Computed values

With r2SCAN, we obtain for single-layer α-In₂Se₃-structured Ga₂Se₂Te with atomic planes Se/Ga/Se/Ga/Te from the bottom up (the polar form is the one with its fourfold metal below, in a form with both metals fourfold, on its own relaxed lattice) (remark: not checked against measurements; the gap closes away from the polar form, so it's sensitive to the k-mesh) a relative energy (polar phase set to zero) of -67.61 meV per 5-atom cell.
Calculations on an O atom (bonded to H and C; donating an H bond to O) of intact adsorbed hexafluoroacetylacetone (enol) on clean anatase TiO₂(101) surface (adsorbate coverage of 0.86 per nm²) with HSE06 ΔSCF on r²SCAN+rVV10 geometries (remark: its lab check passed, but had no case like this; at best metastable, as a reacted form is lower) yield an EB(O 1s) (adsorbate-free surface E_vac = 0, calibrated to one experimental line) of 538.35 eV and an O 1s binding energy shift relative to the substrate peak of 2.70 eV.
Calculations on the gas-phase abstraction Rh(MeCp)(chd) + CH3 → Rh(cyclo[C(CH2)CHCHCHCH])(chd) + CH4 (chd: 1,3-cyclohexadiene) with r²SCAN-D4//ωB97X-D3(BJ) (remark: the same calculation in ωB97M-V missed its lab check on transition metals' reaction enthalpies) yield an enthalpy change of the reaction at 298 K of -60.1 kJ/mol.
With r2SCAN, we obtain for helium trapped by the silicon vacancy in Ni2 Si1 [Pnma, no. 62] (He coordination: 10 Ni, includes vacancy creation, reference states: gaseous He, pure element for removed Si) (remark: not checked against measurements) an E_sol (no ZPE) of 4.17 eV and a heat of solution with zero-point correction of 4.25 eV.
Calculations on Co(iPr-amd)2/Si₃H₈ thermal ALD of CoSi₂ on Co/Si-terminated CoSi₂(110) (doses: 10 Pa for 2 s then 100 Pa for 10 s, with 5 s purges, iPr-amd: N,N'-diisopropylacetamidinate) with a mean-field microkinetic model on RPBE//rev-vdW-DF2 (worse than guessing on published processes) (remark: this model missed its lab check; the precursor already loosens a ligand as it lands; the model has no sink for the precursor's carbon, so any that stays limits growth; the precursor may be bound too weakly, as this method favours another spin; no growth of CoSi2; that may be false, as this functional puts deposition too far uphill; not yet steady) yield a net areal density of Co atoms added per cycle at 100 °C of 0.00 atoms/nm² and a net areal density of Si atoms added per cycle at 100 °C of 0.0089 atoms/nm².
Calculations on a short-circuited TiN(111)/Al₀.₆₇Sc₀.₃₃N(0001)/TiN(111) capacitor with a wurtzite film and Ti-terminated electrodes (8 cation planes thick, ordered alloy with zigzag chains of the rarer cation, rock-salt TiN strained to fit the film, abrupt single-domain model, with Mo in place of the metal of the electrode's first plane at its top interface) with r²SCAN+rVV10 (remark: not checked against measurements; the electrode is strained by up to 5.6%; an electrode reconstructed) yield a difference in electron barrier height averaged over both contacts (upward minus downward polarisation) of -0.11 eV, an energy per unit area for upward polarization relative to downward of -0.55 J m-2 and a bias VTE on the top electrode for degenerate ±P states (linear approximation) of 0.24 V.
With r²SCAN on HSE06 geometries, we obtain for Al_Ga–Li_Ga in hexagonal GaN (charge 0, spin 1, about C1 symmetry, nucleus: Ga with 4 N at 1.92 to 1.94 Å, 1.94 Å from the atom with the most spin) a ⁶⁹Ga quadrupole coupling constant of 11.2 MHz and a site spin magnetisation (Voronoi-cell integration) of -0.006 electrons.
Calculations on an O atom (bonded to 3 Ga; 3.93 Å from the defect) at interstitial H (charge -1; as H on metal; nearest metals Ga at 1.5 Å, Ga at 2.5 Å, Ga at 2.8 Å, Ga at 2.9 Å and Ga at 2.9 Å) in amorphous oxide of Ga and Zn in the atomic ratio 5:1 with r2SCAN (remark: such values missed their lab check; a learned potential made the glass; usually not the lowest form at this charge; includes a lasting rearrangement of the glass) yield an oxygen-17 quadrupolar coupling C_Q of 5.30 MHz and an electric field gradient asymmetry parameter of 0.40.
With r²SCAN ΔSCF on r²SCAN+rVV10 geometries, we obtain for a surface Hf atom (bonded to 5 O, and to N of the adsorbate; 0.9 Å below the adsorbate-free surface's top heavy atom) beside intact adsorbed N2O on bare m-HfO₂(001) surface (adsorbate coverage of 0.95 per nm²) (remark: its lab check passed, but had no case like this; the surface is metastable, as it has a lower form; its calibration, in a metal, may not carry over; less sure for a transition metal in a compound) an EB(Hf 4f7/2) (adsorbate-free surface E_vac = 0, calibrated to one experimental line) of 22.42 eV.
Calculations on the etch step ClF(g) → Cl (on the site's own Si) + F (on a further Si and a further Si), with the surface's Si-Si parted (the first reaction of ClF near the Si-Si dimer bond of (*Si)2(*SiF)SiF) on F-terminated Si(100)-(2×1) (one F per dimer atom) (cell area 1.18 nm²) with r²SCAN+rVV10 yield a ZPE(TS) − ZPE(adsorbed reactant) of -0.02 eV, a ΔZPE (separated reactants → TS) of 0.00 eV, a ZPE correction to the reactant adsorption energy of 0.02 eV and a ZPE correction to the reaction energy (separated reactants → product) of 0.03 eV.
With rev-vdW-DF2, we obtain for the band of the O-H stretch of weakly hydrogen-bonded OH bonded to Si (one mode per cell) at the reacting site before the step O-Hf(C5H5)(NMe2)(OH)* + H2O → O-Hf(C5H5)(OH)2* + HNMe2 (earlier: HfCp(NMe2)3 binds at O-H and loses NMe2 as HNMe2, then H2O replaces the grafted group's NMe2 with OH, releasing HNMe2) on α-cristobalite SiO₂(101) with a single-silanol density of 4.9 nm⁻² (1.6 nm² surface cell) (remark: not checked against measurements) an absolute IR intensity A per cell (E-field perpendicular to the surface) of 130 km/mol.
With HSE06 on r²SCAN+rVV10 geometries, we obtain for La-substituted polar orthorhombic HfO₂ with La on 6.25% of cation sites and 1.56% of the O sites vacant to compensate it ((001) film, equibiaxial strain -3%, one SQS realization (Hf₃₀La₂O₆₃), lowest unconstrained path found for polarization switching in 32 f.u.) a calculated band gap (at the transition state) of 5.23 eV.
With HSE06 on r²SCAN+rVV10 geometries, we obtain for Y in place of Hf at the 180° domain wall on (010) in polar orthorhombic (Pca21) Hf0.5Zr0.5O2 (with the tetragonal pattern kept and the polar layers in register, cations ordered in planes that alternate along c, at -1% biaxial strain across the polar axis, charge -1, defect at (0, 0, 0) of the non-polar parent's cell, one defect per 53 Å² of wall, wall moving with oxygen staying in its cation tetrahedron) (remark: not checked against measurements) a total barrier to moving the same area of domain wall with no defect present of 0.094 eV.
With r²SCAN+rVV10//rev-vdW-DF2, we obtain for the CH₃C(O)₂CHC(CH)O + O → CH₃C(O)₂CHC(C)O + OH reaction with all species adsorbed on Rh(100) (remark: the same calculation in rev-vdW-DF2 missed its lab check) an activation barrier from reactants adsorbed at infinite separation of 1.15 eV.
With HSE06 ΔSCF, we obtain for an O atom (bonded to 1 Si at 1.59 Å and 1 Ga at 1.81 Å with an angle of 125°; 4.3 Å from the defect's centre; 1.0 Å into the amorphous SiO2 from the interface at the Ga face (0001) of GaN) at an N vacancy with added O (charge -1; 1.4 Å into the GaN from the interface at the Ga face (0001) of GaN) in a stack of SiO2 on the polar faces of GaN (remark: atoms' shifts narrowly missed their lab check; one small model of the interface) a change in the same atom's O 1s binding energy on introducing the defect of -1.44 eV.
With r²SCAN+rVV10, we obtain for (Sr, Hf)-codoped w-AlN with Sr on 25% and Hf on 25% of cation sites (zero external stress, single Al₂₄Sr₁₂Hf₁₂N₄₈ SQS cell, concerted ferroelectric switching via layered hexagonal geometry) a mean anion displacement relative to the cations of 1.079 Å and an anion effective charge Z_eff averaged over its displacement of -3.06 e.